Formula & Space group & Functional & Result \\
\hline
Zr3RhCu2 & Cmmm & r2SCAN & unscreened free-electron (Drude) plasma energy 4.25 eV; minimum unscreened ħω_p over polarizations 3.42 eV; energy of the lowest-lying plasmon 13.32 eV; LSPR quality factor −ε′/ε″ (λ = 633 nm) 0.60; fraction of incident sunlight absorbed by an opaque specimen 37 %; T$_{lum}$ (film thickness 10 nm) 36 % \\
La$_{3}$Pt$_{4}$Zn$_{2}$ & C2/m, no. 12 & r2SCAN & unscreened free-electron (Drude) plasma energy 3.53 eV; minimum unscreened ħω_p over polarizations 2.85 eV; energy of the lowest-lying plasmon 12.47 eV; LSPR quality factor −ε′/ε″ (λ = 633 nm) 0.10; fraction of incident sunlight absorbed by an opaque specimen 44 %; T$_{lum}$ (film thickness 10 nm) 35 % \\
Ir$_{4}$Au$_{2}$B$_{3}$ & Amm2, no. 38 & r2SCAN & unscreened free-electron (Drude) plasma energy 5.30 eV; minimum unscreened ħω_p over polarizations 2.73 eV; energy of the lowest-lying plasmon 23.72 eV; fraction of incident sunlight absorbed by an opaque specimen 41 %; T$_{lum}$ (film thickness 10 nm) 24 %; spectral width of the indefinite-permittivity range 0.00 eV \\
Hf2Ni4ZnIn & P-3m1 & r2SCAN & unscreened free-electron (Drude) plasma energy 4.68 eV; minimum unscreened ħω_p over polarizations 4.40 eV; energy of the lowest-lying plasmon 14.16 eV; LSPR quality factor −ε′/ε″ (λ = 633 nm) 0.03; fraction of incident sunlight absorbed by an opaque specimen 45 %; T$_{lum}$ (film thickness 10 nm) 35 % \\
Hf$_{2}$TiAl & Pmma, no. 51 & r2SCAN & unscreened free-electron (Drude) plasma energy 3.02 eV; minimum unscreened ħω_p over polarizations 2.04 eV; energy of the lowest-lying plasmon 16.91 eV; LSPR quality factor −ε′/ε″ (λ = 633 nm) 0.12; fraction of incident sunlight absorbed by an opaque specimen 41 %; T$_{lum}$ (film thickness 10 nm) 22 % \\
BaAg$_{8}$As$_{4}$ & I4/m, no. 87 & r2SCAN & unscreened free-electron (Drude) plasma energy 2.63 eV; minimum unscreened ħω_p over polarizations 1.68 eV; energy of the lowest-lying plasmon 10.80 eV; fraction of incident sunlight absorbed by an opaque specimen 56 %; T$_{lum}$ (film thickness 10 nm) 32 %; spectral width of the indefinite-permittivity range 0.00 eV \\
Y$_{6}$AsP$_{2}$Se$_{3}$ & C2/m, no. 12 & r2SCAN & unscreened free-electron (Drude) plasma energy 4.02 eV; minimum unscreened ħω_p over polarizations 3.38 eV; energy of the lowest-lying plasmon 1.77 eV; width of the transparent region above the plasmon frequency 0.40 eV; fraction of incident sunlight absorbed by an opaque specimen 55 %; T$_{lum}$ (film thickness 10 nm) 78 % \\
MgAuZn$_{2}$ & Pmmn, no. 59 & r2SCAN & unscreened free-electron (Drude) plasma energy 6.78 eV; minimum unscreened ħω_p over polarizations 5.80 eV; energy of the lowest-lying plasmon 12.14 eV; LSPR quality factor −ε′/ε″ (λ = 633 nm) 0.25; fraction of incident sunlight absorbed by an opaque specimen 27 %; T$_{lum}$ (film thickness 10 nm) 14 % \\